Simulation summary

PET-OMAD-S (machine-learned potential) run on CdHg₅S₅Se (#156) (remark: without LO-TO splitting) finished: top optical phonon = 284 cm⁻¹
SevenNet-0 (machine-learned potential) run on YAlB₂O₆ (#148) (remark: without LO-TO splitting) finished: top optical phonon = 1216 cm⁻¹
GGA-PBEsol run on Zr₈W (#139) (remark: without LO-TO splitting) finished: top optical phonon = 187 cm⁻¹
GGA-PBEsol run on PbSiO₄ (#216) (remark: without LO-TO splitting) finished: top optical phonon = 1026 cm⁻¹